binary-encounter-Bethe (BEB) theory on Hartree-Fock orbitals with an ωB97M-V threshold gives gaseous W(CO)4(py) (name: tetracarbonyl(pyridine)tungsten) (remark: not checked against measurements) a total electron-impact ionization cross section at 50 eV of 25.3 Å², a total electron-impact ionization cross section at 70 eV of 27.5 Å², a total electron-impact ionization cross section at 100 eV of 27.4 Å², a total electron-impact ionization cross section at 200 eV of 22.6 Å², a total electron-impact ionization cross section at 500 eV of 13.7 Å² and a total electron-impact ionization cross section at 1000 eV of 8.40 Å². binary-encounter-Bethe (BEB) theory on G0W0 levels//ωB97X-D3(BJ) predicts that gaseous SnH(NMe2)2 (name: bis(dimethylamido)hydridotin) (remark: not checked against measurements) has a total electron-impact ionization cross section at 50 eV of 21.7 Å², a total electron-impact ionization cross section at 70 eV of 22.5 Å², a total electron-impact ionization cross section at 100 eV of 21.6 Å², a total electron-impact ionization cross section at 200 eV of 16.7 Å², a total electron-impact ionization cross section at 500 eV of 9.62 Å² and a total electron-impact ionization cross section at 1000 eV of 5.79 Å². binary-encounter-Bethe (BEB) theory on G0W0 levels//ωB97X-D3(BJ) gives gaseous MoCp(OMe)2 (name: (cyclopentadienyl)dimethoxomolybdenum) (remark: not checked against measurements) a total electron-impact ionization cross section at 50 eV of 27.5 Å², a total electron-impact ionization cross section at 70 eV of 28.9 Å², a total electron-impact ionization cross section at 100 eV of 28.2 Å², a total electron-impact ionization cross section at 200 eV of 22.5 Å², a total electron-impact ionization cross section at 500 eV of 13.3 Å² and a total electron-impact ionization cross section at 1000 eV of 8.06 Å². binary-encounter-Bethe (BEB) theory on Hartree-Fock orbitals with an ωB97M-V threshold predicts that gaseous W(CO)4(NMe3) (name: tetracarbonyl(trimethylamine)tungsten) (remark: not checked against measurements) has a total electron-impact ionization cross section at 50 eV of 23.7 Å², a total electron-impact ionization cross section at 70 eV of 25.8 Å², a total electron-impact ionization cross section at 100 eV of 25.8 Å², a total electron-impact ionization cross section at 200 eV of 21.3 Å², a total electron-impact ionization cross section at 500 eV of 12.9 Å² and a total electron-impact ionization cross section at 1000 eV of 7.94 Å². binary-encounter-Bethe (BEB) theory on G0W0 levels//ωB97X-D3(BJ) predicts that gaseous Mo(O)Me (name: methyloxomolybdenum) (remark: not checked against measurements) has a total electron-impact ionization cross section at 50 eV of 10.1 Å², a total electron-impact ionization cross section at 70 eV of 10.6 Å², a total electron-impact ionization cross section at 100 eV of 10.3 Å², a total electron-impact ionization cross section at 200 eV of 8.29 Å², a total electron-impact ionization cross section at 500 eV of 4.93 Å² and a total electron-impact ionization cross section at 1000 eV of 3.01 Å². binary-encounter-Bethe (BEB) theory on Hartree-Fock orbitals with an ωB97M-V threshold predicts that gaseous Ti(NMe2)3(O2CH) (name: tris(dimethylamido)(formato)titanium) (remark: not checked against measurements) has a total electron-impact ionization cross section at 50 eV of 28.0 Å², a total electron-impact ionization cross section at 70 eV of 30.4 Å², a total electron-impact ionization cross section at 100 eV of 30.2 Å², a total electron-impact ionization cross section at 200 eV of 24.6 Å², a total electron-impact ionization cross section at 500 eV of 14.8 Å² and a total electron-impact ionization cross section at 1000 eV of 9.03 Å². binary-encounter-Bethe (BEB) theory on G0W0 levels//ωB97X-D3(BJ) gives gaseous Ru(acac)2(CO) (name: bis(acetylacetonato)(carbonyl)ruthenium) (remark: not checked against measurements) a total electron-impact ionization cross section at 50 eV of 39.0 Å², a total electron-impact ionization cross section at 70 eV of 41.8 Å², a total electron-impact ionization cross section at 100 eV of 41.4 Å², a total electron-impact ionization cross section at 200 eV of 33.8 Å², a total electron-impact ionization cross section at 500 eV of 20.3 Å² and a total electron-impact ionization cross section at 1000 eV of 12.4 Å². binary-encounter-Bethe (BEB) theory on G0W0 levels//ωB97X-D3(BJ) gives gaseous Cr(acac)2 (name: bis(acetylacetonato)chromium) (remark: not checked against measurements) a total electron-impact ionization cross section at 50 eV of 33.6 Å², a total electron-impact ionization cross section at 70 eV of 36.2 Å², a total electron-impact ionization cross section at 100 eV of 35.9 Å², a total electron-impact ionization cross section at 200 eV of 29.4 Å², a total electron-impact ionization cross section at 500 eV of 17.8 Å² and a total electron-impact ionization cross section at 1000 eV of 10.9 Å². binary-encounter-Bethe (BEB) theory on G0W0 levels//ωB97X-D3(BJ) gives gaseous Ir(CO)(PMe3) (name: carbonyl(trimethylphosphine)iridium) (remark: not checked against measurements) a total electron-impact ionization cross section at 50 eV of 24.4 Å², a total electron-impact ionization cross section at 70 eV of 25.3 Å², a total electron-impact ionization cross section at 100 eV of 24.3 Å², a total electron-impact ionization cross section at 200 eV of 19.1 Å², a total electron-impact ionization cross section at 500 eV of 11.1 Å² and a total electron-impact ionization cross section at 1000 eV of 6.72 Å². binary-encounter-Bethe (BEB) theory on G0W0 levels//ωB97X-D3(BJ) gives gaseous Ru(PhEt)(cod) (name: (1,5-cyclooctadiene)(ethylbenzene)ruthenium) (remark: not checked against measurements) a total electron-impact ionization cross section at 50 eV of 50.2 Å², a total electron-impact ionization cross section at 70 eV of 52.1 Å², a total electron-impact ionization cross section at 100 eV of 50.1 Å², a total electron-impact ionization cross section at 200 eV of 39.1 Å², a total electron-impact ionization cross section at 500 eV of 22.7 Å² and a total electron-impact ionization cross section at 1000 eV of 13.7 Å². binary-encounter-Bethe (BEB) theory on G0W0 levels//ωB97X-D3(BJ) gives gaseous Pt(PMe3) (name: (trimethylphosphine)platinum) (remark: not checked against measurements) a total electron-impact ionization cross section at 50 eV of 23.4 Å², a total electron-impact ionization cross section at 70 eV of 23.9 Å², a total electron-impact ionization cross section at 100 eV of 22.8 Å², a total electron-impact ionization cross section at 200 eV of 17.6 Å², a total electron-impact ionization cross section at 500 eV of 10.2 Å² and a total electron-impact ionization cross section at 1000 eV of 6.11 Å². binary-encounter-Bethe (BEB) theory on G0W0 levels//ωB97X-D3(BJ) predicts that gaseous ZrCpMe (name: (cyclopentadienyl)(methyl)zirconium) (remark: not checked against measurements) has a total electron-impact ionization cross section at 50 eV of 21.7 Å², a total electron-impact ionization cross section at 70 eV of 22.2 Å², a total electron-impact ionization cross section at 100 eV of 21.1 Å², a total electron-impact ionization cross section at 200 eV of 16.3 Å², a total electron-impact ionization cross section at 500 eV of 9.34 Å² and a total electron-impact ionization cross section at 1000 eV of 5.62 Å². binary-encounter-Bethe (BEB) theory on G0W0 levels//ωB97X-D3(BJ) predicts that gaseous InMe(OH2) (name: aqua(methyl)indium) (remark: not checked against measurements) has a total electron-impact ionization cross section at 50 eV of 10.7 Å², a total electron-impact ionization cross section at 70 eV of 11.2 Å², a total electron-impact ionization cross section at 100 eV of 10.8 Å², a total electron-impact ionization cross section at 200 eV of 8.77 Å², a total electron-impact ionization cross section at 500 eV of 5.32 Å² and a total electron-impact ionization cross section at 1000 eV of 3.28 Å². binary-encounter-Bethe (BEB) theory on G0W0 levels//ωB97X-D3(BJ) gives gaseous Fe(C4H6)(CO)2 (name: (butadiene)dicarbonyliron) (remark: not checked against measurements; a ground state's spin is unsure) a total electron-impact ionization cross section at 50 eV of 18.9 Å², a total electron-impact ionization cross section at 70 eV of 20.5 Å², a total electron-impact ionization cross section at 100 eV of 20.6 Å², a total electron-impact ionization cross section at 200 eV of 17.3 Å², a total electron-impact ionization cross section at 500 eV of 10.7 Å² and a total electron-impact ionization cross section at 1000 eV of 6.68 Å². binary-encounter-Bethe (BEB) theory on G0W0 levels//ωB97X-D3(BJ) predicts that gaseous Rh(Me-amd)(cod) (name: (1,5-cyclooctadiene)(N,N'-dimethylacetamidinato)rhodium) (remark: not checked against measurements) has a total electron-impact ionization cross section at 50 eV of 44.9 Å², a total electron-impact ionization cross section at 70 eV of 47.0 Å², a total electron-impact ionization cross section at 100 eV of 45.5 Å², a total electron-impact ionization cross section at 200 eV of 35.9 Å², a total electron-impact ionization cross section at 500 eV of 21.0 Å² and a total electron-impact ionization cross section at 1000 eV of 12.7 Å². binary-encounter-Bethe (BEB) theory on G0W0 levels//ωB97X-D3(BJ) predicts that gaseous Si(NCO) (name: (isocyanato)silicon) (remark: not checked against measurements) has a total electron-impact ionization cross section at 50 eV of 7.93 Å², a total electron-impact ionization cross section at 70 eV of 8.29 Å², a total electron-impact ionization cross section at 100 eV of 8.03 Å², a total electron-impact ionization cross section at 200 eV of 6.37 Å², a total electron-impact ionization cross section at 500 eV of 3.77 Å² and a total electron-impact ionization cross section at 1000 eV of 2.29 Å². binary-encounter-Bethe (BEB) theory on G0W0 levels//ωB97X-D3(BJ) gives gaseous W(OH)3 (name: trihydroxotungsten) (remark: not checked against measurements; a ground state's spin is unsure) a total electron-impact ionization cross section at 50 eV of 11.3 Å², a total electron-impact ionization cross section at 70 eV of 12.1 Å², a total electron-impact ionization cross section at 100 eV of 12.1 Å², a total electron-impact ionization cross section at 200 eV of 10.0 Å², a total electron-impact ionization cross section at 500 eV of 6.10 Å² and a total electron-impact ionization cross section at 1000 eV of 3.76 Å². binary-encounter-Bethe (BEB) theory on G0W0 levels//ωB97X-D3(BJ) predicts that gaseous Ca(allyl) (name: (allyl)calcium) (remark: not checked against measurements) has a total electron-impact ionization cross section at 50 eV of 13.4 Å², a total electron-impact ionization cross section at 70 eV of 13.1 Å², a total electron-impact ionization cross section at 100 eV of 12.0 Å², a total electron-impact ionization cross section at 200 eV of 8.86 Å², a total electron-impact ionization cross section at 500 eV of 4.94 Å² and a total electron-impact ionization cross section at 1000 eV of 2.93 Å². binary-encounter-Bethe (BEB) theory on G0W0 levels//ωB97X-D3(BJ) predicts that gaseous SiMe(OH)2 (name: dihydroxo(methyl)silicon) (remark: not checked against measurements) has a total electron-impact ionization cross section at 50 eV of 9.56 Å², a total electron-impact ionization cross section at 70 eV of 10.3 Å², a total electron-impact ionization cross section at 100 eV of 10.1 Å², a total electron-impact ionization cross section at 200 eV of 8.19 Å², a total electron-impact ionization cross section at 500 eV of 4.89 Å² and a total electron-impact ionization cross section at 1000 eV of 2.98 Å². binary-encounter-Bethe (BEB) theory on G0W0 levels//ωB97X-D3(BJ) gives gaseous Rh(iPr-amd)(CO) (name: carbonyl(N,N'-diisopropylacetamidinato)rhodium) (remark: not checked against measurements) a total electron-impact ionization cross section at 50 eV of 36.2 Å², a total electron-impact ionization cross section at 70 eV of 38.3 Å², a total electron-impact ionization cross section at 100 eV of 37.4 Å², a total electron-impact ionization cross section at 200 eV of 30.0 Å², a total electron-impact ionization cross section at 500 eV of 17.7 Å² and a total electron-impact ionization cross section at 1000 eV of 10.8 Å². binary-encounter-Bethe (BEB) theory on G0W0 levels//ωB97X-D3(BJ) predicts that gaseous Co(NH2)(cod) (name: amido(1,5-cyclooctadiene)cobalt) (remark: not checked against measurements) has a total electron-impact ionization cross section at 50 eV of 27.0 Å², a total electron-impact ionization cross section at 70 eV of 28.8 Å², a total electron-impact ionization cross section at 100 eV of 28.4 Å², a total electron-impact ionization cross section at 200 eV of 23.3 Å², a total electron-impact ionization cross section at 500 eV of 14.2 Å² and a total electron-impact ionization cross section at 1000 eV of 8.75 Å². binary-encounter-Bethe (BEB) theory on G0W0 levels//ωB97X-D3(BJ) predicts that gaseous Rh(iPr-amd)(CO)2 (name: dicarbonyl(N,N'-diisopropylacetamidinato)rhodium) (remark: not checked against measurements) has a total electron-impact ionization cross section at 50 eV of 37.4 Å², a total electron-impact ionization cross section at 70 eV of 39.9 Å², a total electron-impact ionization cross section at 100 eV of 39.2 Å², a total electron-impact ionization cross section at 200 eV of 31.6 Å², a total electron-impact ionization cross section at 500 eV of 18.8 Å² and a total electron-impact ionization cross section at 1000 eV of 11.5 Å². binary-encounter-Bethe (BEB) theory on G0W0 levels//ωB97X-D3(BJ) predicts that gaseous MoMe(CO)3 (name: tricarbonyl(methyl)molybdenum) (remark: not checked against measurements) has a total electron-impact ionization cross section at 50 eV of 17.1 Å², a total electron-impact ionization cross section at 70 eV of 18.4 Å², a total electron-impact ionization cross section at 100 eV of 18.2 Å², a total electron-impact ionization cross section at 200 eV of 15.0 Å², a total electron-impact ionization cross section at 500 eV of 9.04 Å² and a total electron-impact ionization cross section at 1000 eV of 5.55 Å². binary-encounter-Bethe (BEB) theory on G0W0 levels//ωB97X-D3(BJ) gives gaseous InMe(dmae) (name: (2-dimethylaminoethoxo)(methyl)indium) (remark: not checked against measurements) a total electron-impact ionization cross section at 50 eV of 22.4 Å², a total electron-impact ionization cross section at 70 eV of 23.8 Å², a total electron-impact ionization cross section at 100 eV of 23.3 Å², a total electron-impact ionization cross section at 200 eV of 18.8 Å², a total electron-impact ionization cross section at 500 eV of 11.3 Å² and a total electron-impact ionization cross section at 1000 eV of 6.91 Å². binary-encounter-Bethe (BEB) theory on G0W0 levels//ωB97X-D3(BJ) predicts that gaseous Ru(CO)4(OH2) (name: aquatetracarbonylruthenium) (remark: not checked against measurements) has a total electron-impact ionization cross section at 50 eV of 18.9 Å², a total electron-impact ionization cross section at 70 eV of 20.7 Å², a total electron-impact ionization cross section at 100 eV of 20.9 Å², a total electron-impact ionization cross section at 200 eV of 17.6 Å², a total electron-impact ionization cross section at 500 eV of 10.9 Å² and a total electron-impact ionization cross section at 1000 eV of 6.73 Å². binary-encounter-Bethe (BEB) theory on G0W0 levels//ωB97X-D3(BJ) predicts that gaseous Ru(C6H6)2 (name: bis(benzene)ruthenium) (remark: not checked against measurements) has a total electron-impact ionization cross section at 50 eV of 37.0 Å², a total electron-impact ionization cross section at 70 eV of 38.3 Å², a total electron-impact ionization cross section at 100 eV of 36.9 Å², a total electron-impact ionization cross section at 200 eV of 28.9 Å², a total electron-impact ionization cross section at 500 eV of 16.8 Å² and a total electron-impact ionization cross section at 1000 eV of 10.2 Å². binary-encounter-Bethe (BEB) theory on G0W0 levels//ωB97X-D3(BJ) predicts that gaseous VH(vinyl)3 (name: hydridotrivinylvanadium) (remark: not checked against measurements) has a total electron-impact ionization cross section at 50 eV of 20.1 Å², a total electron-impact ionization cross section at 70 eV of 21.1 Å², a total electron-impact ionization cross section at 100 eV of 20.4 Å², a total electron-impact ionization cross section at 200 eV of 16.2 Å², a total electron-impact ionization cross section at 500 eV of 9.50 Å² and a total electron-impact ionization cross section at 1000 eV of 5.76 Å². binary-encounter-Bethe (BEB) theory on G0W0 levels//ωB97X-D3(BJ) predicts that gaseous Zn(SMe) (name: (methanethiolato)zinc) (remark: not checked against measurements) has a total electron-impact ionization cross section at 50 eV of 10.8 Å², a total electron-impact ionization cross section at 70 eV of 11.0 Å², a total electron-impact ionization cross section at 100 eV of 10.5 Å², a total electron-impact ionization cross section at 200 eV of 8.35 Å², a total electron-impact ionization cross section at 500 eV of 5.11 Å² and a total electron-impact ionization cross section at 1000 eV of 3.21 Å². binary-encounter-Bethe (BEB) theory on G0W0 levels//ωB97X-D3(BJ) gives gaseous IrCp(C2H4) (name: (cyclopentadienyl)(ethylene)iridium) (remark: not checked against measurements) a total electron-impact ionization cross section at 50 eV of 25.7 Å², a total electron-impact ionization cross section at 70 eV of 26.6 Å², a total electron-impact ionization cross section at 100 eV of 25.5 Å², a total electron-impact ionization cross section at 200 eV of 20.0 Å², a total electron-impact ionization cross section at 500 eV of 11.6 Å² and a total electron-impact ionization cross section at 1000 eV of 7.01 Å². binary-encounter-Bethe (BEB) theory on G0W0 levels//ωB97X-D3(BJ) predicts that gaseous IrCp(NMe3) (name: (cyclopentadienyl)(trimethylamine)iridium) (remark: not checked against measurements) has a total electron-impact ionization cross section at 50 eV of 34.5 Å², a total electron-impact ionization cross section at 70 eV of 35.5 Å², a total electron-impact ionization cross section at 100 eV of 33.9 Å², a total electron-impact ionization cross section at 200 eV of 26.4 Å², a total electron-impact ionization cross section at 500 eV of 15.3 Å² and a total electron-impact ionization cross section at 1000 eV of 9.21 Å². binary-encounter-Bethe (BEB) theory on G0W0 levels//ωB97X-D3(BJ) predicts that gaseous Al(nPr)Cl (name: chloro(propyl)aluminium) (remark: not checked against measurements) has a total electron-impact ionization cross section at 50 eV of 15.4 Å², a total electron-impact ionization cross section at 70 eV of 15.8 Å², a total electron-impact ionization cross section at 100 eV of 15.0 Å², a total electron-impact ionization cross section at 200 eV of 11.4 Å², a total electron-impact ionization cross section at 500 eV of 6.50 Å² and a total electron-impact ionization cross section at 1000 eV of 3.89 Å². binary-encounter-Bethe (BEB) theory on G0W0 levels//ωB97X-D3(BJ) gives gaseous Sn(tBu)(NMe2)3 (name: (tert-butyl)tris(dimethylamido)tin) (remark: not checked against measurements) a total electron-impact ionization cross section at 50 eV of 40.8 Å², a total electron-impact ionization cross section at 70 eV of 42.7 Å², a total electron-impact ionization cross section at 100 eV of 41.2 Å², a total electron-impact ionization cross section at 200 eV of 32.2 Å², a total electron-impact ionization cross section at 500 eV of 18.7 Å² and a total electron-impact ionization cross section at 1000 eV of 11.3 Å².